Computed values

| formula | system | functional | P Bader charge (one atom, 0.0 Å from the defect center) [e] | average Bader charge of 4 P atoms 2.2 Å from the defect center [e] | average Bader charge of 11 In atoms 4.1 Å from the defect center [e] |
|---|---|---|---|---|---|
| ZB indium phosphide | P antisite on the In site, charge state +2 | DFT (r2SCAN) | 0.09 | -0.54 | 0.82 |